Computed values

Q: What does DFT-PBEsol give for ZnRuSr2O6 (C2/m, monoclinic)?
A: The ΔHf is -1.93 eV atom⁻¹.

Q: What does DFT-r2SCAN give for B5N2As2Sb (R3m)?
A: The ΔHf is 0.37 eV atom⁻¹.

Task: estimate the PET-OMAD-S (machine-learned potential) result for MgGeSb2 (I-42d).
Answer: ΔHf -0.04 eV atom⁻¹

Task: estimate the BLYP result for Ru3PtAl4 (Pmmm) (remark: doubtful: it includes the strain energy of another functional's geometry).
Answer: ΔHf -0.78 eV atom⁻¹

Task: estimate the DFT-HSE06 result for Zn2Ba3Sb4 (C2/m, monoclinic).
Answer: ΔHf -0.89 eV atom⁻¹

Q: What does DFT (LDA) give for Y2Si2CN6 (Immm) (remark: doubtful: it includes the strain energy of another functional's geometry)?
A: The ΔHf is -1.00 eV atom⁻¹.

Q: What does PET-OMat-S (machine-learned potential) give for RhSrSi (P4/nmm, tetragonal)?
A: The ΔHf is -0.79 eV atom⁻¹.

Task: estimate the DFT-r2SCAN result for AlNaGeO4 (I-4, tetragonal).
Answer: ΔHf -2.42 eV atom⁻¹

Task: estimate the DFT (LDA) result for SnPbSSe (R3m, rhombohedral).
Answer: ΔHf -0.50 eV atom⁻¹

Task: estimate the AM05 result for BiLaSr2O6 (R-3, rhombohedral).
Answer: ΔHf -2.39 eV atom⁻¹

Q: What does OFR2 give for Ni4MgSb (F-43m, cubic) (remark: doubtful: it includes the strain energy of another functional's geometry)?
A: The ΔHf is -0.10 eV atom⁻¹.

Task: estimate the MACE-MPA-0 (machine-learned potential) result for B2NP (P3m1, trigonal).
Answer: ΔHf -0.29 eV atom⁻¹